| Compound | Case | Functional | Remark | Bader charge of the reacting W atom at the transition state [e] | Bader charge of the reacting C atom at the transition state [e] | Bader charge of the reacting H atom at the transition state [e] |
|---|---|---|---|---|---|---|
| bare W(110) | reaction Al(iBu)3 → C12H26Al* + H* (by C-H scission; Al(iBu)3 = triisobutylaluminium) at a full inhibitor layer of butanethiol (bound by BuSH → C4H9S* + ½ H2; 6.1 per nm²), less one molecule per cell,, 1.48 nm² cell | r²SCAN+rVV10 | an unconfirmed saddle; the reference layer relaxed to a lower form | 0.32 | -0.24 | -0.19 |